First-principles data

crystal  symmetry  system  theory  remark  result
Ca₂Ag₆Zn  P3̄m1, No. 164  Ni substituting for Ag, 1 out of 18  PET-OMat-S (machine-learned potential)  -  substitutional energy 0.41 eV
ordered Ta₀.₅Nb₀.₅P  C2, No. 5  -  r2SCAN  -  ΔEf -1.06 eV/atom
CaTi₂O₄  Cmcm, No. 63  Ba substituting for Ca, 1 out of 6  BEEF-vdW  -  electronic density of states near the Fermi level (within about 0.4 eV) 0.447 states/eV per atom
Rh3Co4  R3m  (11-20) surface, 6.5 Å film  vdW-DF-C09  -  magnetic moment 1.14 Bohr magnetons per atom
Ni₇Al₃  C2/m, No. 12  neutral vacancy on the Al sublattice (next to 2 Al and 10 Ni), Ni-rich limit, 30-atom supercell  TM  doubtful: it includes the strain energy of another functional's geometry  E_form 1.94 eV
CdSnZn₂Te₄  I4̄, No. 82  Sb substituting for Cd, 1 out of 4  r2SCAN  -  a 6.726 Å; lattice constant c 12.10 Å; mean dopant–neighbour distance over the 4 closest atoms 3.017 Å; volume change per atom 0.499 %
AcZnPO  R3̄m, No. 166  Ba substituting for Ac, 1 out of 8  HSE06  -  calculated largest eigenvalue gap in the neighborhood of the Fermi level 1.633 eV; calculated highest occupied to lowest unoccupied eigenvalue gap 0.000 eV
Ba₂Pt₃PdGa₄  C222, No. 21  -  PBEsol  -  electronic density of states near the Fermi level (within about 0.4 eV) 0.533 states/eV per atom
CaSc₂In₉  P4/mmm, No. 123  neutral vacancy on the In sublattice (site 2 of 4), 24-site supercell  HISS  doubtful  electronic density of states near the Fermi level (within about 0.4 eV) 0.405 states/eV per atom
ScTiSnN  P3̄m1, No. 164  neutral vacancy on the Sc sublattice, 32-site supercell  BEEF-vdW  -  electronic density of states near the Fermi level (within about 0.4 eV) 0.570 states/eV per atom
Zr₆PdSe₂  -  (101̄0) surface slab, ~13 Å thick, indexed on the ordered crystal's axes, outermost Zr replaced by Ti  HSE06  doubtful  workfunction 3.20 eV
ZrAu  P4/nmm  -  r2SCAN  -  volume per atom 19.9 Å³/atom
Y₈As₃PS₄  R3̄m, No. 166  neutral As-on-S antisite defect (site 1 of 2), supercell size: 32 atoms, reference: pure elements  r2SCAN  -  E_form 0.88 eV
LaBiO₃  P2₁/c, No. 14  -  r2SCAN  without LO-TO splitting  top zone-centre optical mode 561 1/cm
MgYAl  P6₃/mmc, No. 194  (101̄0) facet, 13.1 Å slab  r2SCAN  -  calculated band gap 0.00 eV
Rb₂CaMgSb₂  P4̄m2, No. 115  -  evGW@r2SCAN  -  calculated largest eigenvalue gap in the neighborhood of the Fermi level 2.111 eV; calculated highest occupied to lowest unoccupied eigenvalue gap 2.111 eV
Sb2AsS2  C2/m  -  HSE06  -  calculated largest eigenvalue gap in the neighborhood of the Fermi level 0.631 eV; calculated highest occupied to lowest unoccupied eigenvalue gap 0.631 eV
RbNiBr₃  P6₃/mmc, No. 194  (112̄0) facet, 7.2 Å slab  HSE06  not the ground state  maximum local spin moment 1.648 Bohr magnetons
CsAuSe₃  C2/c, No. 15  (100) facet, 9.1 Å slab  HISS  -  ionization potential (IP) 5.51 eV
TaSe2  P-6m2  V substituting for Ta (site 1 of 3), 1 in 12  r2SCAN+D3(BJ)  -  maximum local spin moment 1.744 Bohr magnetons
Mg3NiO4  Cmmm  neutral Ni vacancy, 32-atom cell  HSE06  -  calculated highest occupied to lowest unoccupied eigenvalue gap 0.060 eV; M_tot per cell 4 Bohr magnetons; maximum local spin moment 1.489 Bohr magnetons
BaLa2O2  I4/mmm  (101) surface, 12.2 Å film  vdW-DF3-opt1  -  workfunction 2.48 eV
Ca₂Cu₃ZnGe₄  P4̄m2, No. 115  neutral vacancy on the Cu sublattice (4-fold site), 30-site supercell  r2SCAN  -  electronic density of states near the Fermi level (within about 0.4 eV) 0.332 states/eV per atom
Al4Hf2ZrC6  R3m  Si substituting for C (site 2 of 6), 1 in 24  HSE06  doubtful: it includes the strain energy of another functional's geometry  substitutional energy 3.52 eV
Ga₂Al₅As₄Sb₃  R3m, No. 160  neutral vacancy on the Sb sublattice (site 3 of 3), 42-site supercell  HSE12  -  calculated largest eigenvalue gap in the neighborhood of the Fermi level 0.235 eV; calculated highest occupied to lowest unoccupied eigenvalue gap 0.000 eV; maximum local spin moment 0.104 Bohr magnetons
TaNb₂Ge₂  P4/mbm, No. 127  -  PET-OMAD-S (machine-learned potential)  -  bulk modulus K 178 GPa
ordered ZnSe₀.₃₇₅Te₀.₆₂₅  Cm, No. 8  neutral Se-on-Te antisite defect (site 3 of 5), supercell size: 32 atoms, reference: pure elements  HSE06  doubtful: it includes the strain energy of another functional's geometry  E_form -0.62 eV
Mn₂ZnC  P6₃/mmc, No. 194  (101̄0) facet, 4.9 Å slab  PBEsol+DMFT  -  largest local d moment surviving at long times in the paramagnet 3.092 Bohr magnetons; max. d-shell μ_inst 3.358 Bohr magnetons
CrAsTe  P213  neutral Te-on-As antisite, 24-atom cell, from the pure elements  HSE06  doubtful: it includes the strain energy of another functional's geometry  E_form 0.40 eV
Pt₂PdB  Cmcm, No. 63  -  MACE-MPA-0 (machine-learned potential)  -  lowest Γ-point phonon frequency excluding acoustic modes (imaginary reported as negative) 44.84 1/cm
Ti2VFe  P4/mmm  -  SevenNet-l3i5 (machine-learned potential)  -  elastic constant C44 35.19 GPa; Voigt-Reuss-Hill Poisson ratio ν_VRH 0.388; longitudinal acoustic velocity (polycrystalline average) 6.001 km s⁻¹; polycrystalline shear wave velocity 2.572 km s⁻¹; θD from the mean sound velocity 359.3 K
BaAg₂  Cmmm, No. 65  In substituting for Ag, 1 out of 16  r2SCAN  -  electronic density of states near the Fermi level (within about 0.4 eV) 0.479 states/eV per atom